Simulation summary

Formula & System & Functional & Remark & Initial-state ΔBE(In 1s) vs. the In mean in the defect-free film [eV] & ΔE_B(In 1s, initial state) with respect to the same site in the defect-free cell [eV] \\
\hline
amorphous indium-gallium oxide (2:1 In:Ga) & In atom (neighbours O at 1.99, 2.03, 2.07 and 2.22 Å; nearest metal Ga at 3.00 Å; 2.51 Å from the defect) at an O vacancy (charge +2; the missing O was bonded to 3 In; nearest metals In at 2.2 Å, In at 2.3 Å, In at 2.5 Å, In at 3.4 Å and In at 3.4 Å) & r²SCAN & not checked against measurements; a learned potential made the glass; without the cell's charged background, about 0.2 eV higher per unit of positive charge; with the core hole its sign may differ & 0.82 & 0.74 \\
amorphous indium-zinc oxide (5:1 In:Zn) & In atom (bonded to 4 O; 3.56 Å from the defect) at an O vacancy holding two H (charge +2; as one H on metal and a hydroxyl; the missing O was bonded to 2 In and 1 Zn; nearest metals Zn at 1.8 Å, In at 2.2 Å, In at 2.5 Å, In at 3.4 Å and In at 3.4 Å) & r²SCAN & not checked against measurements; a learned potential made the glass; without the cell's charged background, about 0.2 eV higher per unit of positive charge; with the core hole its sign may differ & 0.38 & 0.04 \\